Simulation summary

According to RPBE on r²SCAN+rVV10 geometries, the Mo/o-ZrO$_{2}$/Mo stack in short circuit ((001)-oriented Pca2_1 film, (110)-oriented metal) (8 cation planes thick, bcc Mo strained to fit the film, abrupt single-domain model, polarization counted from cubic fluorite, with 1/2 O added and 1/2 H added for each outermost cation at its top interface, polarized toward the top interface) (remark: not checked against measurements; includes any change in the interface's reconstruction) has an energy change from the stoichiometric interface (relative to O2 and H2 at 0 K, uncorrected) of -3.75 eV per OH added.